Calculated properties

We ran DFT (r2SCAN) on Mg15Hf48InN16 (space group Fmm2) and found that its bulk modulus is 125 GPa.
When AgMg2InSe4 (space group Pmn21) is calculated with the Wannier-Mott model (on r2SCAN's masses and permittivity) (remark: by the Wannier-Mott model), the calculated binding energy of the exciton associated with the optical gap is 0.06 eV.
When Ag8Hf4NbO4(PO4)7 (space group P1) is calculated with r2SCANh, the cell volume per atom is 14.5 A^3/atom.
When perovskite bismuth indate (space group Pna21, #33) is calculated with r2SCANh, the magnetic moment per atom is 0.00 μB per atom.
We ran r2SCAN0 on Al16YBa7O32 (space group P1, #1) and found that its calculated electronic band gap is 1.94 eV.
When the (001) facet of MoLa2N3 (space group Immm, #71) is calculated with DFT (r2SCAN), the E_vac − E_F is 1.75 eV.
When the (010) facet of CdCu2GeTeSe3 (space group Cm, #8) is calculated with DFT (r2SCAN) (remark: on (010), next to Cd, Cu and Se), the H2 dissociated-state energy with the fragments next to each other (r2SCAN meta-GGA) is 0.04 eV.
We ran DFT (r2SCAN) on TaVO5 (space group Pnma) and found that its crystallographic density D_x is 4.50 g cm⁻³, its formation energy ΔE_cp relative to the most competing phases is -37 meV/atom and its atomization energy per atom is 6.67 eV/atom.
We ran DFT (r2SCAN) on a neutral Se-site vacancy (V_Se) in Na3AsSe3 (space group P213, #198) (selenium chemical potential at its upper limit) and found that its E_f is 2.10 eV.
We ran a fit to the RPA's screening (on r2SCAN's bands) on MgCdSn2P4 (space group I-4) and found that its screening wave vector is 1.18 Å⁻¹.
When a neutral Au vacancy in BaSrAuGe3 (space group Fmmm) is calculated with DFT (r2SCAN), the change in net magnetic moment per vacancy is 0.00 Bohr magnetons.
We ran r2SCAN, from the Fermi surface on ScWSi (space group P-62m) and found that its average Drude plasma frequency is 2.51 eV.
When Sr4BaO5 (space group R-3m, #166) is calculated with DFT (r2SCAN), the shear modulus μ is 54 GPa and the E is 134 GPa.
We ran r2SCAN+rVV10 on SnRb4O3 (space group Pbca, #61) and found that its shear modulus μ is 13 GPa and its E is 33 GPa.
We ran DFT-PBEsol on Sc3AsTe2 (space group R-3m) and found that its crystallographic density D_x is 5.64 g cm⁻³, its formation energy ΔE_cp relative to the most competing phases is 3 meV/atom and its N(E_F) is 0.74 per eV per atom.
When černýite (copper cadmium tin sulfide) is calculated with an optimally tuned hybrid (PBE-based), the tuned amount of Fock exchange in the short range is 26.1 % and the second central moment of the Wannier function used in the tuning procedure is 0.79 Å².